Calculated properties

Crystal	Symmetry	System	Method	Remark	Result
Ba3MgLa3Se8	R-3m	neutral Mg-on-Se antisite (5-fold site), 30-atom cell, from the pure elements	DFT (r2SCAN)	-	E_f 5.91 eV
Cs2UBr6(111)	#225	19.1 Å thick film	DFT (r2SCAN)	doubtful	D(E) averaged from about 0.2 eV below to about 0.2 eV above E_F 0.377 states/eV per atom; spin polarization near the Fermi level 100 %
Sc3Hf4Zr4	#71	-	PET-OMat-S (machine-learned potential)	without LO-TO splitting	highest phonon wavenumber at q = 0 (without LO–TO splitting) 172 cm⁻¹
TaW4Mo	P21/m	-	DFT (r2SCAN)	-	V/N 16.1 A^3/atom
Na2CoSnO4	#10	Bi at the Sn position, 1/4 substitution	hybrid DFT (HSE06)	-	calculated largest energy gap near the Fermi level 1.842 eV; calculated gap between the highest occupied and lowest unoccupied levels 1.090 eV; net magnetic moment of the simulation cell (spin only) 13 Bohr magnetons; maximum site-projected spin moment 2.717 Bohr magnetons
VMo2(010)	#63	6.5 Å thick film	hybrid DFT (HSE06)	-	calculated energy band gap 0.00 eV
TaS2	R-3m	Ga substituting for Ta, 1 in 8	DFT (r2SCAN)	-	D(E) averaged from about 0.4 eV below to about 0.4 eV above E_F 0.395 states/eV per atom
YAu5	#216	-	HISS	-	D(E) averaged from about 0.4 eV below to about 0.4 eV above E_F 0.432 states/eV per atom
Al3As2Sb	#31	Zn at the Al position (next to 4 As), with 8.33% zinc	SCAN	doubtful: the cell isn't fully relaxed	calculated largest energy gap near the Fermi level 0.900 eV; calculated gap between the highest occupied and lowest unoccupied levels 0.000 eV
Li2MgBr4	#65	-	r²SCAN+D3(BJ)-ATM	-	calculated largest energy gap near the Fermi level 5.458 eV; calculated gap between the highest occupied and lowest unoccupied levels 5.458 eV
CoAs2O6(10-11)	#162	12.1 Å thick film	DFT (PBEsol)	not the ground state	magnetic moment per atom 0.33 Bohr magnetons per atom
Co2NiAg	P4/mmm	Fe substituting for Ni, 1 in 8	MACE-MPA-0 (machine-learned potential)	-	substitutional energy 0.01 eV